According to PBEsol, Hf4CN3 (space group #164) (on the lattice of Nb4CN3) has a phonon contribution to the basal-plane electrical resistivity at 300 K of 20.18 μΩ·cm, a c-axis electron-phonon resistivity at 300 K of 8.922 μΩ·cm, a λ of 0.388 and an electron mean free path at 300 K of 9.136 nm.
At the r2SCAN level, Sc3AsS2 (space group P-3m1) shows a phonon contribution to the basal-plane electrical resistivity at 300 K of 28.85 μΩ·cm, a c-axis electron-phonon resistivity at 300 K of 30.75 μΩ·cm, a λ of 0.508 and an electron mean free path at 300 K of 4.680 nm.
According to r2SCAN, intermetallic CaLu2Ru (space group #123) has a phonon contribution to the basal-plane electrical resistivity at 300 K of 12.50 μΩ·cm, a c-axis electron-phonon resistivity at 300 K of 7.730 μΩ·cm, a λ of 0.101 and an electron mean free path at 300 K of 23.00 nm.
According to r2SCAN, intermetallic TaNi (space group #129) (on the lattice of TaPd) has a phonon contribution to the basal-plane electrical resistivity at 300 K of 21.47 μΩ·cm, a c-axis electron-phonon resistivity at 300 K of 48.86 μΩ·cm, a λ of 0.446 and an electron mean free path at 300 K of 5.046 nm.
At the r2SCAN level, the lanthanum nickel gallium arsenide La2Ni2GaAs (space group #187) shows a phonon contribution to the basal-plane electrical resistivity at 300 K of 57.51 μΩ·cm, a c-axis electron-phonon resistivity at 300 K of 184.4 μΩ·cm, a λ of 0.723 and an electron mean free path at 300 K of 2.507 nm.
According to r2SCAN, the titanium iridium silicide Ti2IrSi2 (space group #127) (remark: doubtful) has a phonon contribution to the basal-plane electrical resistivity at 300 K of 181.2 μΩ·cm, a c-axis electron-phonon resistivity at 300 K of 45.77 μΩ·cm, a λ of 0.372 and an electron mean free path at 300 K of 3.265 nm.
According to r2SCAN, Pd (space group #166) has a phonon contribution to the basal-plane electrical resistivity at 300 K of 15.76 μΩ·cm, a c-axis electron-phonon resistivity at 300 K of 25.31 μΩ·cm, a λ of 0.571 and an electron mean free path at 300 K of 4.683 nm. In the lab, Pd (Fm-3m) shows a resistivity of 10.8 μΩ cm (293 K). In the lab, Pd (fcc, Fm-3m) shows a resistivity of 10.8 μΩ cm (273 K).
According to r2SCAN, the tungsten aluminum carbide W2AlC (space group #194) (on the lattice of Ti2AlC) has a phonon contribution to the basal-plane electrical resistivity at 300 K of 33.95 μΩ·cm, a c-axis electron-phonon resistivity at 300 K of 66.16 μΩ·cm, a λ of 0.899 and an electron mean free path at 300 K of 2.936 nm.
At the PBEsol level, HfPdNi2Ge2 (space group P4mm) (+3% biaxial strain in the (001) plane, other dimensions held) shows a phonon contribution to the basal-plane electrical resistivity at 300 K of 71.95 μΩ·cm, a c-axis electron-phonon resistivity at 300 K of 131.3 μΩ·cm, a λ of 0.984 and an electron mean free path at 300 K of 1.617 nm.
At the r2SCAN level, intermetallic Mg2ZrTi (space group #99) shows a phonon contribution to the basal-plane electrical resistivity at 300 K of 21.03 μΩ·cm, a c-axis electron-phonon resistivity at 300 K of 42.45 μΩ·cm, a λ of 0.340 and an electron mean free path at 300 K of 10.47 nm.
At the r2SCAN level, intermetallic RuPt2AuAl2 (space group #115) (remark: doubtful) shows a phonon contribution to the basal-plane electrical resistivity at 300 K of 22.34 μΩ·cm, a c-axis electron-phonon resistivity at 300 K of 81.77 μΩ·cm, a λ of 0.266 and an electron mean free path at 300 K of 6.545 nm.
At the r2SCAN level, intermetallic LaAgZnAl2 (space group #119) shows a phonon contribution to the basal-plane electrical resistivity at 300 K of 16.14 μΩ·cm, a c-axis electron-phonon resistivity at 300 K of 13.74 μΩ·cm, a λ of 0.360 and an electron mean free path at 300 K of 9.672 nm.
At the r2SCAN level, intermetallic Rh4CuAl5 (space group #187) shows a phonon contribution to the basal-plane electrical resistivity at 300 K of 15.82 μΩ·cm, a c-axis electron-phonon resistivity at 300 K of 10.94 μΩ·cm, a λ of 0.359 and an electron mean free path at 300 K of 9.163 nm.
At the r2SCAN level, the tantalum hafnium molybdenum phosphide Ta2Hf2MoP5 (space group #187) shows a phonon contribution to the basal-plane electrical resistivity at 300 K of 62.03 μΩ·cm, a c-axis electron-phonon resistivity at 300 K of 484.6 μΩ·cm, a λ of 0.531 and an electron mean free path at 300 K of 2.563 nm.
At the r2SCAN level, CaMgZn (space group I4mm) shows a phonon contribution to the basal-plane electrical resistivity at 300 K of 16.16 μΩ·cm, a c-axis electron-phonon resistivity at 300 K of 13.22 μΩ·cm, a λ of 0.418 and an electron mean free path at 300 K of 9.245 nm.
At the r2SCAN level, intermetallic Sr2MgLi (space group #99) shows a phonon contribution to the basal-plane electrical resistivity at 300 K of 17.68 μΩ·cm, a c-axis electron-phonon resistivity at 300 K of 19.92 μΩ·cm, a λ of 0.189 and an electron mean free path at 300 K of 14.90 nm.
According to r2SCAN, AuPd2In (space group P4/mmm) has a phonon contribution to the basal-plane electrical resistivity at 300 K of 12.28 μΩ·cm, a c-axis electron-phonon resistivity at 300 K of 7.863 μΩ·cm, a λ of 0.142 and an electron mean free path at 300 K of 24.50 nm.
At the r2SCAN level, CaZn3Ge (space group P4mm) shows a phonon contribution to the basal-plane electrical resistivity at 300 K of 16.85 μΩ·cm, a c-axis electron-phonon resistivity at 300 K of 15.94 μΩ·cm, a λ of 0.423 and an electron mean free path at 300 K of 11.65 nm.
According to PBEsol, intermetallic TaHfW3 (space group #107) (on the lattice of TaNbW3) has a phonon contribution to the basal-plane electrical resistivity at 300 K of 7.455 μΩ·cm, a c-axis electron-phonon resistivity at 300 K of 12.40 μΩ·cm, a λ of 0.422 and an electron mean free path at 300 K of 9.023 nm.
According to r2SCAN, intermetallic ScAu5 (space group #189) has a phonon contribution to the basal-plane electrical resistivity at 300 K of 27.46 μΩ·cm, a c-axis electron-phonon resistivity at 300 K of 16.48 μΩ·cm, a λ of 0.546 and an electron mean free path at 300 K of 6.333 nm.
According to r2SCAN, trigonal BaSi2 (at 2 GPa) has a phonon contribution to the basal-plane electrical resistivity at 300 K of 23.60 μΩ·cm, a c-axis electron-phonon resistivity at 300 K of 42.97 μΩ·cm, a λ of 0.366 and an electron mean free path at 300 K of 9.107 nm.
At the r2SCAN level, intermetallic BaMgCu (space group #129) shows a phonon contribution to the basal-plane electrical resistivity at 300 K of 24.08 μΩ·cm, a λ of 0.438 and an electron mean free path at 300 K of 6.060 nm.
According to PBEsol, intermetallic Zr2AgAl (space group #139) (on the lattice of Zr2ZnAl) has a phonon contribution to the basal-plane electrical resistivity at 300 K of 18.32 μΩ·cm, a c-axis electron-phonon resistivity at 300 K of 37.35 μΩ·cm, a λ of 0.484 and an electron mean free path at 300 K of 4.795 nm.
At the r2SCAN level, the tantalum cobalt phosphide TaCo2P2 (space group #164) shows a phonon contribution to the basal-plane electrical resistivity at 300 K of 23.43 μΩ·cm, a c-axis electron-phonon resistivity at 300 K of 16.70 μΩ·cm, a λ of 0.331 and an electron mean free path at 300 K of 6.668 nm.
At the PBEsol level, the scandium tantalum boride ScTaB4 (space group #191) (on the lattice of ScVB4) shows a phonon contribution to the basal-plane electrical resistivity at 300 K of 5.183 μΩ·cm, a c-axis electron-phonon resistivity at 300 K of 9.165 μΩ·cm, a λ of 0.172 and an electron mean free path at 300 K of 34.39 nm.
According to r2SCAN, intermetallic Mg5Au (space group #123) (on the lattice of Mg5Ni) has a phonon contribution to the basal-plane electrical resistivity at 300 K of 4.855 μΩ·cm, a c-axis electron-phonon resistivity at 300 K of 5.900 μΩ·cm, a λ of 0.259 and an electron mean free path at 300 K of 20.55 nm.
According to r2SCAN, Mo4CuGa (space group I422) has a phonon contribution to the basal-plane electrical resistivity at 300 K of 97.25 μΩ·cm, a c-axis electron-phonon resistivity at 300 K of 58.45 μΩ·cm, a λ of 0.434 and an electron mean free path at 300 K of 3.441 nm.
At the r2SCAN level, L11 PtCu (space group R-3m) shows a phonon contribution to the basal-plane electrical resistivity at 300 K of 2.872 μΩ·cm, a c-axis electron-phonon resistivity at 300 K of 4.996 μΩ·cm, a λ of 0.159 and an electron mean free path at 300 K of 27.87 nm.
At the PBEsol level, CuAl2-type Ta2Ni shows a phonon contribution to the basal-plane electrical resistivity at 300 K of 52.73 μΩ·cm, a c-axis electron-phonon resistivity at 300 K of 35.91 μΩ·cm, a λ of 0.628 and an electron mean free path at 300 K of 2.464 nm.
According to r2SCAN, AgLaSn (space group I4/mmm) has a phonon contribution to the basal-plane electrical resistivity at 300 K of 164.8 μΩ·cm, a c-axis electron-phonon resistivity at 300 K of 136.7 μΩ·cm, a λ of 1.650 and an electron mean free path at 300 K of 1.557 nm.
At the r2SCAN level, the niobium gallium carbide Nb2GaC (space group #166) shows a phonon contribution to the basal-plane electrical resistivity at 300 K of 32.71 μΩ·cm, a c-axis electron-phonon resistivity at 300 K of 34.89 μΩ·cm, a λ of 0.786 and an electron mean free path at 300 K of 4.124 nm.
According to r2SCAN, Sc3CuGa5 (space group P-62m) has a phonon contribution to the basal-plane electrical resistivity at 300 K of 41.45 μΩ·cm, a c-axis electron-phonon resistivity at 300 K of 47.25 μΩ·cm, a λ of 0.490 and an electron mean free path at 300 K of 4.672 nm.